PdAuSn6Bi2 (space group P2), (001) surface, 11.7 Å film; r2SCAN (remark: doubtful); electronic density of states near the Fermi level (within about 0.2 eV) 0.426 states/eV per atom
MgZn (space group C2/m); PBE; electronic density of states near the Fermi level (within about 0.2 eV) 0.318 states/eV per atom; average band velocity magnitude at EF 11.05 10⁵ m/s
tetragonal CoPdGe(100) slab (space group No. 129), 5.4 Å thick film; r2SCAN; electronic density of states near the Fermi level (within about 0.2 eV) 0.617 states/eV per atom; spin polarisation near the Fermi level -31.35 %; highest spin moment of any atom 1.735 Bohr magnetons
Cs4NF (space group C2/m), (010) surface, 4.5 Å film; PBE (remark: doubtful); electronic density of states near the Fermi level (within about 0.2 eV) 0.789 states/eV per atom